Computed values

According to HSE06-D3//r2SCAN+rVV10, H2 adsorbed on a free monolayer of h-BN (coverage 0.74 per nm², intact) (remark: not checked against measurements) has an E_ad (negative values indicate attraction to the surface) of -0.06 eV.

According to RPBE-D3//r2SCAN+rVV10, Ta(NMe2)5 adsorbed on AlN(0001), with NH2 on three in four of the top Al atoms and NH3 on the rest (undissociated, 1.00 molecules/nm²) (remark: not checked against measurements; the slab has an unscreened polarization field) has an E_ad (negative values indicate attraction to the surface) of -0.83 eV.

At the rev-vdW-DF2 level, adsorbed Al(N(CH₃)₂)2Cl on the Al–Ni-terminated (110) surface of NiAl (remark: this method missed its lab check) shows an adsorption energy, with more negative values meaning stronger binding of -2.66 eV and a formation energy E_f with respect to solid aluminum and gaseous CH₄, NH₃, HCl and H₂ of -0.48 eV.

At the r2SCAN+rVV10//rev-vdW-DF2 level, CHICO/Ru(0001) (remark: the same calculation in rev-vdW-DF2 missed its lab check; some starts fell apart, so it may be short-lived) shows an adsorption energy, with more negative values meaning stronger binding of -3.69 eV and a ΔE_f [H₂O(g)/CH₄(g)/HI(g)/H₂(g) reference] of 1.44 eV.

At the rev-vdW-DF2 level, AlBr adsorbed on an aluminum-terminated γ-TiAl(110) slab (remark: this method missed its lab check) shows an adsorption energy, with more negative values meaning stronger binding of -2.37 eV and a formation energy, ΔE_form, using solid Al, HBr gas and H₂ gas as references of -1.99 eV.

According to RPBE//rev-vdW-DF2, CH₄ on Si-terminated hexagonal MoSi₂(10-11) (remark: the same calculation in rev-vdW-DF2 missed its lab check) has an adsorption energy, with more negative values meaning stronger binding of 0.06 eV.

According to rev-vdW-DF2//r2SCAN+rVV10, pyrrole adsorbed on hydroxylated anatase TiO2(001), with 4.7 terminal OH per nm² (undissociated, 0.78 molecules/nm²) (remark: not checked against measurements; the real surface's reconstruction is left out) has an E_ad (negative values indicate attraction to the surface) of -0.56 eV.

At the RPBE//rev-vdW-DF2 level, Al(EtCp)I2 adsorbed on Al/Co-terminated CoAl(110) (remark: the same calculation in rev-vdW-DF2 missed its lab check; a bond is so stretched that an adsorbate may be little more than its pieces; some starts fell apart, so it may be short-lived) shows an adsorption energy, with more negative values meaning stronger binding of -1.69 eV and a formation energy (reference phases: Al(s), CH₄(g), HI(g), H₂(g)) of 4.40 eV.